compound  space group  functional  result
tetragonal Al2Pt2Y  P4/nmm, #129  DFT (r2SCAN)  interband ε2 (3 eV) 7.5; interband ε2 (5 eV) 8.1
orthorhombic Ba3Ga4Mg4  Immm, #71  DFT (r2SCAN)  nearest neighbours (Ga–Ga) 2.53 Å; nearest neighbours (Mg–Ga) 2.97 Å; nearest neighbours (Ba–Mg) 3.48 Å; nearest neighbours (Ba–Ga) 3.49 Å
hexagonal NbRuSn  P-62m, #189  DFT (r2SCAN)  interband ε2 (3 eV) 25; interband ε2 (5 eV) 9.0
monoclinic AgAs3O8  C2/m, #12  DFT (r2SCAN)  energy above hull 39 meV/atom; cohesive energy 3.93 eV/atom; density 4.83 g/cm³
antifluorite BBe2  Fm-3m, #225  DFT (r2SCAN)  elastic constant (C11) 274 GPa; elastic constant (C12) 85.0 GPa; elastic constant (C44) 143 GPa
triclinic C10H5F4MnO2  P-1, #2  r2SCAN+rVV10  bulk over shear modulus 2.71; longitudinal sound speed 3.06 km/s; transverse sound speed 1.52 km/s; mean sound speed 1.71 km/s; Debye temperature 231 K; minimum lattice thermal conductivity 0.70 W/(m K)
orthorhombic P4ScY3  Cmmm, #65  DFT (r2SCAN)  electrons per atom (filled shells, Y 4d) 2.0; electrons per atom (filled shells, Sc 3d) 1.7; electrons per atom (filled shells, P 3p) 4.0; band centre from the Fermi level (filled shells, P 3p) -2.27 eV
orthorhombic NiSbY2  Pnma, #62  DFT (r2SCAN)  site moments (Ni) 0.10 μB
rhombohedral BKSe2  R-3c, #167  r2SCAN+rVV10  mean Bader charge (K) 0.82 e; mean Bader charge (B) 1.02 e; mean Bader charge (Se) -0.92 e
Cs5Rb3Br8  R-3m  r2SCAN+rVV10  energy above hull 32 meV/atom; cohesive energy 3.14 eV/atom; density 3.64 g/cm³
tetragonal Bi2CmO4I  P4/mmm, #123  DFT (r2SCAN)  net moment 0.00 μB per formula unit
triclinic C11H19ClNNbOSi  P-1, #2  r2SCAN+rVV10  mean Bader charge (N) -1.19 e; mean Bader charge (H) 0.03 e; mean Bader charge (Nb) 2.34 e; mean Bader charge (Si) 3.05 e; mean Bader charge (C) -0.25 e; mean Bader charge (O) -1.44 e
Eu2DyNbO6  I4/m  r2SCAN shifted to the HSE06 gap  refractive index at long wavelengths 2.35; electronic permittivity 5.54; refractive index at 589 nm 2.88; birefringence at long wavelengths 0.078; birefringence at 589 nm 0.118; onset of direct absorption at 1 per μm 1.83 eV
trigonal AcNiO6Pu  P312, #149  r2SCAN+U  electron density of states mass 18 m_e; effective density of conduction states at 300 K 1.9e+21 per cm³; distance to the next conduction band of its spin 0.00 eV; hole mass 4.8 m_e; hole density of states mass 7.4 m_e; effective density of valence states at 300 K 5e+20 per cm³
triclinic C6H18Cl4N2Pd  P-1, #2  hybrid DFT (HSE06)  computed least direct gap 2.87 eV; computed band gap with spin-orbit coupling 2.81 eV
rhombohedral FrS2Y  R-3m, #166  r2SCAN+rVV10  mean Bader charge (Fr) 0.79 e; mean Bader charge (Y) 2.04 e; mean Bader charge (S) -1.42 e